DFT results

- orthorhombic Pd₄Te [Fdd2]: optPBE-vdW (remark: doubtful: it includes the strain energy of another functional's geometry) energy of formation -0.14 eV/atom
- tetragonal TaV₂Co₅ [I4/mmm]: r²SCAN (remark: doubtful: it includes the strain energy of another functional's geometry) energy of formation -0.03 eV/atom
- orthorhombic K₅Na₃O₄ [Imm2]: PBEsol energy of formation -1.08 eV/atom
- orthorhombic Cd₄HgSeTe₄ [Imm2]: rev-vdW-DF2 (remark: doubtful: it includes the strain energy of another functional's geometry) energy of formation -0.34 eV/atom